First-principles data

When the protolytic elimination of HI from SiH2FI + HF to form SiH2F2 in the gas phase is calculated with ωB97M-V//ωB97X-D3(BJ), the quantum tunnelling correction factor at 100 °C from the Eckart model for the highest transition state is 1, the quantum tunnelling correction factor at 200 °C from the Eckart model for the highest transition state is 1, the quantum tunnelling correction factor at 300 °C from the Eckart model for the highest transition state is 1 and the quantum tunnelling correction factor at 400 °C from the Eckart model for the highest transition state is 1. We ran r2SCAN meta-GGA on an In atom (bonded to 6 O; 3.79 Å from the defect) at an O vacancy holding one H (charge -1; as H on metal; the missing O was bonded to 3 In; nearest metals In at 1.8 Å, In at 2.1 Å, In at 2.7 Å, In at 3.5 Å and In at 3.6 Å) in amorphous InZnO_x (In/Zn = 2/1) (remark: such values missed their lab check, which had only other elements; a learned potential made the glass; it may ionize in a larger cell; metals trap two of the electrons, and in HSE06 such forms are almost never as stable as charge +1) and found that its ¹¹⁵In nuclear quadrupole coupling constant (C_Q) is -126 MHz and its electric field gradient asymmetry parameter is 0.58. When AlAs [F-43m] (under a constant hydrostatic pressure of 8 GPa, in shear on (111) along [11-2], other stresses relaxed, stress and strain counted from the hydrostatic state) is calculated with r2SCAN meta-GGA, the d(Al–As) of the most stretched bond at shear strain γ = 0% is 2.387 angstrom, the d(Al–As) of the most stretched bond at shear strain γ = 1.4% is 2.388 angstrom, the d(Al–As) of the most stretched bond at shear strain γ = 3.5% is 2.391 angstrom, the d(Al–As) of the most stretched bond at shear strain γ = 7% is 2.395 angstrom, the d(Al–As) of the most stretched bond at shear strain γ = 10.5% is 2.399 angstrom and the d(Al–As) of the most stretched bond at shear strain γ = 14% is 2.402 angstrom. When an O atom (bonded to 1 In, 1 Ga and 1 Zn; 3.49 Å from the defect) at interstitial H (charge -1; as a hydroxyl; nearest metals Zn at 2.5 Å, Zn at 2.6 Å, Ga at 2.7 Å, In at 2.9 Å and Zn at 3.0 Å) in amorphous phase of In-Ga-Zn-O with 1:1:2 cation stoichiometry is calculated with r2SCAN meta-GGA (remark: not checked against measurements; a learned potential made the glass; metals trap two of the electrons, and in HSE06 such forms are almost never as stable as charge +1; includes a lasting rearrangement of the glass; without the cell's charged background, about 0.2 eV higher per unit of positive charge; with the core hole its sign may differ), the initial-state O 1s core-level binding energy shift relative to the O average in the defect-free film is 0.34 eV and the initial-state O 1s core-level binding energy shift relative to the same atom in the defect-free structure is 0.14 eV. We ran CCSD(T)//ωB97X-D3(BJ) on the gas-phase dissociative ionization e⁻ + SiPhCl3 → SiCl3 + Ph⁺ + 2 e⁻ (remark: not checked against measurements) and found that its thermochemical threshold at 0 K is 12.69 eV. When Ti diffusion along the coincidence interface of Mo(110) with Si-terminated 3C-SiC(111) (periodic interface cell with 6:5 surface cells, 19.5° between the lattices, SiC strain 2.3% × 0.2%) is calculated with RPBE (remark: the same calculation in r2SCAN missed its lab check; an idealized interface; may depend on the cell's width), the diffusion activation energy along [-111], including any defect formation is 2.85 eV, the diffusion activation energy along [1-12], including any defect formation is 2.85 eV, the minimum activation energy over directions, referenced to bulk diffusion is -1.25 eV and the activation energy in the easiest direction minus the bulk value, plus the segregation energy is -1.40 eV. When an O atom (bonded to 3 In; 3.88 Å from the defect) at an O vacancy holding one H (charge -1; as H on metal; the missing O was bonded to 4 In; nearest metals In at 1.7 Å, In at 1.9 Å, In at 2.6 Å, In at 2.6 Å and In at 4.0 Å) in amorphous phase of In-Ga-Zn-O with 10:1:1 cation stoichiometry is calculated with LAK on r2SCAN geometries (remark: such values missed their lab check; a learned potential made the glass; it may ionize in a larger cell; metals trap two of the electrons, and in HSE06 such forms are almost never as stable as charge +1), the ¹⁷O C_Q is 3.40 MHz. We ran PBEsol + Landauer transport on Ag at the symmetric Σ11 (113)[1-10] tilt GB in face-centered cubic Rh (taking the place of rhodium atoms, 1.19 solute atoms per square nanometre) (remark: the same calculation in r2SCAN missed its lab check on pure metals' clean boundaries; may not be converged) and found that its solute contribution to the specific grain boundary resistance is 0.046 fΩ m², its RA product is 0.247 fΩ m², its mean electron reflectance is 36.7 % and its Landauer conductance per unit area is 1.486 ×10¹⁵ S/m².